Relaxed structures from a DFT study of the reaction AsH3(g) + CH3* → AsH2* + CH4(g) (exchange with a surface group; the molecule's H atom bonds to the surface group's C atom, and the rest of the molecule stays on the surface) at a surface Ga atom on otherwise clean GaSb(110)

They can include metastable forms and reference structures, such as a clean host or a free molecule. Learned potentials proposed many of the starting structures, and made any amorphous part.

A slab (AsGa30H15Sb30), relaxed in r2SCAN+rVV10 with the first 24 atoms held:
76
Lattice="12.9505 0 0 0 12.2098 0 0 0 25" pbc="T T F"
H 2.158 3.586 6
H 6.475 3.586 6
H 10.792 3.586 6
H 2.158 9.691 6
H 6.475 9.691 6
H 10.792 9.691 6
H 0 0.906 6.122
H 4.317 0.906 6.122
H 8.634 0.906 6.122
H 0 7.011 6.122
H 4.317 7.011 6.122
H 8.634 7.011 6.122
Ga 0 0 7.404
Ga 4.317 0 7.404
Ga 8.634 0 7.404
Sb 2.158 4.579 7.404
Sb 6.475 4.579 7.404
Sb 10.792 4.579 7.404
Ga 0 6.105 7.404
Ga 4.317 6.105 7.404
Ga 8.634 6.105 7.404
Sb 2.158 10.684 7.404
Sb 6.475 10.684 7.404
Sb 10.792 10.684 7.404
Ga 2.159 2.96 9.499
Ga 6.476 2.97 9.519
Ga 10.795 2.973 9.517
Ga 2.152 9.078 9.521
Ga 6.476 9.075 9.515
Ga 10.795 9.077 9.516
Sb 0 1.441 9.58
Sb 4.319 1.439 9.58
Sb 8.636 1.45 9.569
Sb 0 7.548 9.584
Sb 4.315 7.556 9.572
Sb 8.635 7.553 9.576
Sb 2.151 4.491 11.663
Sb 6.484 4.485 11.704
Sb 10.796 4.478 11.7
Ga 4.323 6.007 11.694
Ga 8.645 6.017 11.709
Ga 12.939 6.023 11.728
Sb 2.154 10.566 11.726
Sb 6.486 10.585 11.7
Sb 10.784 10.58 11.706
Ga 4.314 12.101 11.71
Ga 8.635 12.125 11.698
Ga 12.947 12.105 11.71
Sb 4.325 1.466 13.848
Sb 8.646 1.471 13.841
Ga 2.14 2.945 13.81
Sb 4.324 7.6 13.818
Sb 12.915 1.455 13.856
Ga 6.481 3.006 13.921
Ga 10.782 3.048 13.945
Sb 8.652 7.55 13.872
Sb 12.928 7.499 13.903
Ga 6.504 9.111 13.92
Ga 10.82 9.096 13.922
Ga 2.101 9.08 13.954
Ga 4.503 5.651 15.525
Ga 0.008 11.659 15.537
Ga 4.319 11.663 15.511
Ga 8.643 11.674 15.515
Ga 8.675 5.548 15.571
Sb 2.092 4.631 15.87
Ga 12.715 6.048 16.121
Sb 6.519 4.235 16.313
Sb 10.801 4.233 16.306
Sb 2.173 10.379 16.292
Sb 6.482 10.384 16.268
Sb 10.793 10.376 16.275
H 2.29 3.544 17.171
As 0.025 7.396 18.153
H 11.484 7.299 18.432
H 0.292 6.13 18.96

A slab (AsGa30H15Sb30), relaxed in r2SCAN+rVV10 with the first 24 atoms held:
76
Lattice="12.9505 0 0 0 12.2098 0 0 0 25" pbc="T T F"
H 2.158 3.586 6
H 6.475 3.586 6
H 10.792 3.586 6
H 2.158 9.691 6
H 6.475 9.691 6
H 10.792 9.691 6
H 0 0.906 6.122
H 4.317 0.906 6.122
H 8.634 0.906 6.122
H 0 7.011 6.122
H 4.317 7.011 6.122
H 8.634 7.011 6.122
Ga 0 0 7.404
Ga 4.317 0 7.404
Ga 8.634 0 7.404
Sb 2.158 4.579 7.404
Sb 6.475 4.579 7.404
Sb 10.792 4.579 7.404
Ga 0 6.105 7.404
Ga 4.317 6.105 7.404
Ga 8.634 6.105 7.404
Sb 2.158 10.684 7.404
Sb 6.475 10.684 7.404
Sb 10.792 10.684 7.404
Ga 2.16 2.959 9.496
Ga 6.473 2.974 9.519
Ga 10.792 2.968 9.517
Ga 2.169 9.077 9.52
Ga 6.472 9.073 9.515
Ga 10.788 9.074 9.514
Sb 0 1.44 9.579
Sb 4.321 1.44 9.579
Sb 8.63 1.45 9.57
Sb 4.318 7.543 9.588
Sb 8.632 7.55 9.576
Sb 0.004 7.559 9.57
Sb 2.167 4.486 11.661
Sb 6.476 4.481 11.705
Sb 10.791 4.483 11.703
Ga -0.001 6.008 11.689
Ga 4.329 6.021 11.736
Ga 8.63 6.014 11.711
Sb 2.165 10.569 11.721
Sb 6.484 10.573 11.708
Sb 10.777 10.584 11.699
Ga 4.327 12.103 11.707
Ga 8.627 12.128 11.702
Ga 12.948 12.095 11.702
Sb 12.938 1.446 13.846
Sb 8.62 1.482 13.843
Ga 2.169 2.919 13.793
Sb 12.944 7.601 13.814
Sb 4.36 1.454 13.851
Ga 10.79 3.002 13.92
Sb 4.333 7.501 13.912
Sb 8.618 7.552 13.871
Ga 2.214 9.084 13.947
Ga 6.446 9.095 13.932
Ga 10.764 9.11 13.92
Ga 6.48 3.064 13.959
Ga 12.772 5.644 15.513
Ga 0.01 11.653 15.522
Ga 4.336 11.66 15.535
Ga 8.64 11.682 15.509
Ga 8.596 5.556 15.572
Sb 2.218 4.594 15.849
Ga 4.513 6.051 16.133
Sb 10.752 4.238 16.308
Sb 6.46 4.262 16.32
Sb 2.17 10.38 16.287
Sb 6.5 10.378 16.281
Sb 10.792 10.38 16.27
H 1.997 3.52 17.157
H 2.759 7.256 18.172
As 4.271 7.389 18.175
H 4.419 6.133 19.024

A slab (AsGa30H15Sb30), relaxed in r2SCAN+rVV10 with the first 24 atoms held:
76
Lattice="12.9505 0 0 0 12.2098 0 0 0 25" pbc="T T F"
H 2.158 3.586 6
H 6.475 3.586 6
H 10.792 3.586 6
H 2.158 9.691 6
H 6.475 9.691 6
H 10.792 9.691 6
H 0 0.906 6.122
H 4.317 0.906 6.122
H 8.634 0.906 6.122
H 0 7.011 6.122
H 4.317 7.011 6.122
H 8.634 7.011 6.122
Ga 0 0 7.404
Ga 4.317 0 7.404
Ga 8.634 0 7.404
Sb 2.158 4.579 7.404
Sb 6.475 4.579 7.404
Sb 10.792 4.579 7.404
Ga 0 6.105 7.404
Ga 4.317 6.105 7.404
Ga 8.634 6.105 7.404
Sb 2.158 10.684 7.404
Sb 6.475 10.684 7.404
Sb 10.792 10.684 7.404
Ga 2.158 2.961 9.5
Ga 6.475 2.97 9.519
Ga 10.795 2.974 9.518
Ga 2.15 9.079 9.521
Ga 6.478 9.077 9.516
Ga 10.794 9.076 9.516
Sb 4.318 1.44 9.58
Sb 8.636 1.45 9.571
Sb 12.949 1.44 9.579
Sb 12.949 7.546 9.585
Sb 4.315 7.558 9.57
Sb 8.634 7.552 9.577
Sb 2.151 4.493 11.662
Sb 6.483 4.486 11.705
Sb 10.793 4.479 11.702
Ga 4.322 6.009 11.691
Ga 8.643 6.019 11.713
Ga 12.938 6.023 11.731
Sb 2.154 10.567 11.725
Sb 6.484 10.585 11.701
Sb 10.785 10.578 11.706
Ga 4.314 12.103 11.71
Ga 8.635 12.123 11.699
Ga 12.946 12.105 11.71
Sb 8.645 1.469 13.842
Ga 2.14 2.946 13.809
Sb 4.325 7.599 13.817
Sb 4.325 1.465 13.851
Sb 12.914 1.458 13.854
Ga 6.482 3.005 13.921
Ga 10.78 3.048 13.946
Sb 8.652 7.549 13.876
Sb 12.93 7.5 13.907
Ga 6.504 9.111 13.921
Ga 10.821 9.096 13.924
Ga 2.104 9.082 13.955
Ga 4.502 5.651 15.526
Ga 0.007 11.661 15.534
Ga 4.317 11.662 15.515
Ga 8.639 11.674 15.516
Ga 8.676 5.547 15.575
Sb 2.094 4.629 15.874
Ga 12.715 6.047 16.123
Sb 6.518 4.235 16.314
Sb 10.801 4.23 16.308
Sb 2.17 10.38 16.293
Sb 6.481 10.382 16.271
Sb 10.792 10.38 16.273
H 2.3 3.539 17.171
As 0.02 7.378 18.166
H 11.465 7.365 18.381
H 0.176 6.094 18.975

A slab (AsGa30H15Sb30), relaxed in r2SCAN+rVV10 with the first 24 atoms held:
76
Lattice="12.9505 0 0 0 12.2098 0 0 0 25" pbc="T T F"
H 2.158 3.586 6
H 6.475 3.586 6
H 10.792 3.586 6
H 2.158 9.691 6
H 6.475 9.691 6
H 10.792 9.691 6
H 0 0.906 6.123
H 4.317 0.906 6.123
H 8.634 0.906 6.123
H 0 7.011 6.123
H 4.317 7.011 6.123
H 8.634 7.011 6.123
Ga 0 0 7.404
Ga 4.317 0 7.404
Ga 8.634 0 7.404
Sb 2.158 4.579 7.404
Sb 6.475 4.579 7.404
Sb 10.792 4.579 7.404
Ga 0 6.105 7.404
Ga 4.317 6.105 7.404
Ga 8.634 6.105 7.404
Sb 2.158 10.684 7.404
Sb 6.475 10.684 7.404
Sb 10.792 10.684 7.404
Ga 2.161 2.96 9.498
Ga 6.473 2.974 9.518
Ga 10.791 2.968 9.517
Ga 2.168 9.076 9.519
Ga 6.471 9.074 9.516
Ga 10.789 9.074 9.514
Sb 0 1.439 9.58
Sb 4.32 1.439 9.579
Sb 8.63 1.449 9.569
Sb 4.318 7.544 9.589
Sb 0.004 7.559 9.569
Sb 8.632 7.552 9.576
Sb 2.167 4.493 11.66
Sb 6.473 4.483 11.701
Sb 10.787 4.488 11.699
Ga 4.328 6.028 11.742
Ga 8.626 6.018 11.712
Ga 12.947 6.011 11.69
Sb 2.166 10.561 11.725
Sb 6.484 10.571 11.71
Sb 10.782 10.58 11.7
Ga 0.002 12.095 11.705
Ga 4.324 12.099 11.705
Ga 8.632 12.119 11.695
Sb 4.353 1.454 13.845
Sb 8.626 1.476 13.83
Sb 12.939 1.464 13.838
Ga 2.174 2.937 13.798
Sb 12.942 7.599 13.819
Ga 6.485 3.043 13.938
Ga 10.787 3.009 13.914
Sb 4.338 7.498 13.929
Sb 8.615 7.549 13.878
Ga 6.447 9.097 13.938
Ga 10.762 9.109 13.924
Ga 2.213 9.08 13.959
Ga 12.775 5.641 15.518
Ga 4.318 11.666 15.534
Ga 8.632 11.689 15.508
Ga 12.936 11.675 15.512
Ga 8.598 5.542 15.573
Sb 2.224 4.605 15.867
Ga 4.557 6.026 16.135
Sb 6.478 4.214 16.302
Sb 10.756 4.232 16.309
Sb 2.14 10.403 16.281
Sb 6.488 10.395 16.279
Sb 10.781 10.385 16.271
H 1.994 3.514 17.158
H 3.964 8.458 17.732
As 4.343 7.108 18.315
H 5.821 7.465 18.309

A slab (AsGa30H15Sb30), relaxed in r2SCAN+rVV10 with the first 24 atoms held:
76
Lattice="12.9505 0 0 0 12.2098 0 0 0 25" pbc="T T F"
H 2.158 3.586 6
H 6.475 3.586 6
H 10.792 3.586 6
H 2.158 9.691 6
H 6.475 9.691 6
H 10.792 9.691 6
H 0 0.906 6.122
H 4.317 0.906 6.122
H 8.634 0.906 6.122
H 0 7.011 6.122
H 4.317 7.011 6.122
H 8.634 7.011 6.122
Ga 0 0 7.404
Ga 4.317 0 7.404
Ga 8.634 0 7.404
Sb 2.158 4.579 7.404
Sb 6.475 4.579 7.404
Sb 10.792 4.579 7.404
Ga 0 6.105 7.404
Ga 4.317 6.105 7.404
Ga 8.634 6.105 7.404
Sb 2.158 10.684 7.404
Sb 6.475 10.684 7.404
Sb 10.792 10.684 7.404
Ga 2.166 2.954 9.493
Ga 6.465 2.968 9.516
Ga 10.797 2.962 9.512
Ga 2.159 9.084 9.525
Ga 6.481 9.084 9.522
Ga 10.786 9.081 9.521
Sb 0.004 1.437 9.586
Sb 4.319 1.429 9.588
Sb 8.631 1.455 9.572
Sb 8.633 7.549 9.575
Sb -0.001 7.559 9.569
Sb 4.32 7.559 9.571
Sb 2.164 4.478 11.663
Sb 6.475 4.469 11.71
Sb 10.788 4.462 11.706
Ga 4.326 6.008 11.692
Ga 8.634 5.999 11.699
Ga 12.942 5.993 11.679
Sb 2.167 10.578 11.72
Sb 6.486 10.596 11.7
Sb 10.777 10.601 11.702
Ga 0.003 12.108 11.725
Ga 4.323 12.118 11.738
Ga 8.628 12.148 11.714
Ga 2.208 2.874 13.775
Sb 4.336 7.631 13.796
Sb 8.615 7.569 13.83
Sb 12.944 7.621 13.776
Sb 4.337 1.343 13.934
Sb 12.945 1.43 13.896
Sb 8.614 1.454 13.896
Ga 6.419 2.97 13.917
Ga 10.787 2.977 13.924
Ga 10.76 9.122 13.917
Ga 2.161 9.167 13.994
Ga 6.498 9.181 13.959
Ga 8.629 5.586 15.521
Ga 4.563 5.711 15.522
Ga 12.713 5.708 15.496
Ga 0.034 11.619 15.586
Ga 8.594 11.63 15.578
Sb 2.156 4.61 15.829
Ga 4.325 12.004 16.109
Sb 6.521 4.23 16.315
Sb 10.749 4.243 16.315
Sb 2.204 10.38 16.324
Sb 6.431 10.37 16.305
Sb 10.785 10.36 16.275
H 2.132 3.566 17.169
As 4.232 1.348 18.019
H 5.71 1.219 18.348
H 3.862 0.223 18.973
